* orthorhombic PrScO3: DFT (r2SCAN) density-of-states mass of conduction electrons 3.1 mₑ, effective density of states at the conduction band edge at 300 K 1.4e+20 per cm³, energy separation to the next conduction band 0.00 eV, mh* 2.4 mₑ, density of states effective mass of holes 6.1 mₑ, valence band effective density of states Nv at 300 K 3.8e+20 per cm³
* PtGeSe3 [C2/m]: r²SCAN+rVV10 density-of-states mass of conduction electrons 0.41 mₑ, effective density of states at the conduction band edge at 300 K 6.6e+18 per cm³, energy separation to the next conduction band 0.99 eV, mh* 0.83 mₑ, density of states effective mass of holes 0.92 mₑ, valence band effective density of states Nv at 300 K 2.2e+19 per cm³
* rhombohedral FrLuSe2 [#166]: r²SCAN+rVV10 density-of-states mass of conduction electrons 1.1 mₑ, effective density of states at the conduction band edge at 300 K 2.8e+19 per cm³, energy separation to the next conduction band 1.63 eV, mh* 0.75 mₑ, density of states effective mass of holes 1.6 mₑ, valence band effective density of states Nv at 300 K 5.2e+19 per cm³
* orthorhombic K2NpF6 [#71]: DFT (r2SCAN) density-of-states mass of conduction electrons 17 mₑ, effective density of states at the conduction band edge at 300 K 1.8e+21 per cm³, energy offset of the next same-spin conduction band 0.00 eV, energy of the opposite-spin conduction band minimum above the CBM 0.85 eV, mh* 34 mₑ, density of states effective mass of holes 15 mₑ
* trigonal Ge3Te2Se [#156]: r²SCAN+rVV10 density-of-states mass of conduction electrons 0.85 mₑ, effective density of states at the conduction band edge at 300 K 2e+19 per cm³, energy separation to the next conduction band 0.22 eV, mh* 0.30 mₑ, density of states effective mass of holes 1.2 mₑ, valence band effective density of states Nv at 300 K 3.2e+19 per cm³
* tetragonal TlInF3 [#139]: DFT (r2SCAN) density-of-states mass of conduction electrons 0.96 mₑ, effective density of states at the conduction band edge at 300 K 2.4e+19 per cm³, energy separation to the next conduction band 1.27 eV, mh* 2.9 mₑ, density of states effective mass of holes 4.0 mₑ, valence band effective density of states Nv at 300 K 2e+20 per cm³
* skutterudite IrP3 [#204]: DFT (r2SCAN) density-of-states mass of conduction electrons 3.3 mₑ, effective density of states at the conduction band edge at 300 K 1.5e+20 per cm³, energy separation to the next conduction band 0.22 eV, mh* 0.16 mₑ, density of states effective mass of holes 0.15 mₑ, valence band effective density of states Nv at 300 K 1.5e+18 per cm³
* Sr4Fe3WO12 [P4/mmm]: r²SCAN+U density-of-states mass of conduction electrons 1.4 mₑ, effective density of states at the conduction band edge at 300 K 4e+19 per cm³, energy offset of the next same-spin conduction band 1.81 eV, energy of the opposite-spin conduction band minimum above the CBM 0.92 eV, mh* 0.80 mₑ, density of states effective mass of holes 2.6 mₑ
* monoclinic BiHg4Se2Cl5 [#14]: r²SCAN+rVV10 density-of-states mass of conduction electrons 0.64 mₑ, effective density of states at the conduction band edge at 300 K 1.3e+19 per cm³, energy separation to the next conduction band 0.22 eV, mh* 1.4 mₑ, density of states effective mass of holes 2.0 mₑ, valence band effective density of states Nv at 300 K 7.3e+19 per cm³
* monoclinic K3Er2ScSe6 [#12]: r²SCAN+rVV10 density-of-states mass of conduction electrons 1.5 mₑ, effective density of states at the conduction band edge at 300 K 4.8e+19 per cm³, energy separation to the next conduction band 0.26 eV, mh* 0.66 mₑ, density of states effective mass of holes 1.3 mₑ, valence band effective density of states Nv at 300 K 3.7e+19 per cm³
* trigonal NiMnSe2 [#164]: DFT (r2SCAN) density-of-states mass of conduction electrons 1.2 mₑ, effective density of states at the conduction band edge at 300 K 3.2e+19 per cm³, energy offset of the next same-spin conduction band 0.58 eV, energy of the opposite-spin conduction band minimum above the CBM 0.62 eV, mh* 0.60 mₑ, density of states effective mass of holes 0.69 mₑ
* monoclinic Rb2ZnNp2S6 [#12]: r²SCAN+rVV10 density-of-states mass of conduction electrons 9.4 mₑ, effective density of states at the conduction band edge at 300 K 7.2e+20 per cm³, energy offset of the next same-spin conduction band 0.03 eV, mh* 26 mₑ, density of states effective mass of holes 13 mₑ, valence band effective density of states Nv at 300 K 1.2e+21 per cm³